According to PBEsol+DMFT, Hf2VIn [P4/mmm] (-0.5% biaxial strain in the (001) plane) has a largest long-lived d-shell local moment in the paramagnetic state of 0.876 Bohr magnetons, a largest instantaneous d-shell magnetic moment of 2.015 Bohr magnetons and a quasiparticle mass enhancement 1/Z of 1.572.